Computed values

the orthorhombic HgCdOSe (100) surface in Pca2_1, No. 29 (film thickness 6.7 Å) was studied in r2SCAN+rVV10 (remark: doubtful: it includes the strain energy of another functional's geometry), where its γ_surf equals 0.49 J m-2.
the tetragonal AlSc2Y (110) surface in P4mm, No. 99 (film thickness 11.7 Å) was studied in r²SCAN, where its work function equals 3.11 eV.
A S-for-O substitution in rock-salt CdO (substituted fraction x = 1/16) was studied in r²SCAN, where its substitution energy equals 1.89 eV.
Within r²SCAN, a neutral Pt vacancy (next to 4 Nb and 8 Pt) in tetragonal SnPt6Nb in P4/mmm, No. 123 (calculated in a cell of 32 atoms) is found to have an average outward displacement of the defect's nearest neighbors of -0.071 Å and a greatest distance moved by any host atom of 0.080 Å.